r2SCAN+rVV10 gives I6SnTe in C2/m a mean Bader charge on tin atoms of 1.08 e, a mean Bader charge on tellurium atoms of 0.64 e and a mean Bader charge on iodine atoms of -0.29 e.